HSE03 predicts that YScInN3 [#107] (-1% biaxial strain in the (100) plane) has a calculated band gap of 1.46 eV.

DFT (PBE) gives CaSnPbCl6 [#149] (+1.2% biaxial strain in the (0001) plane) a hole mass (harmonic mean over directions) of 0.854 m_e.

SevenNet-0 (machine-learned potential) gives Na2TeO [#157] (remark: doubtful: it relaxed to a cell whose proportions differ from the given one's by over 8%) a formation energy of -0.90 eV/atom.

PBE+D4 gives BaMgSe2 [R-3m] a volume of 27.4 Å³/atom.

DFT (PBE) gives SrCaNi4As4 [#12] a volume of 17.7 Å³/atom.

DFT (PBE) predicts that Re2MoO9 [P4/mmm] (-1.2% biaxial strain in the (001) plane) has a lattice constant a of 3.754 Å, a lattice constant c of 11.44 Å, a density of 6.311 g/cm³, a mean distance to the nearest neighbour of 1.878 Å, a shortest distance from Re to its first shell of neighbours of 1.874 Å and a longest distance from Re to its first shell of neighbours of 1.908 Å.

DFT (PBE) predicts that B2NP [#160] (+1.5% biaxial strain in the (0001) plane, other dimensions held) has a calculated band gap of 0.52 eV.

SevenNet-l3i5 (machine-learned potential) gives HgCdSeTe [#25] a lowest optical phonon at the zone centre (negative if imaginary) of 22.68 cm⁻¹.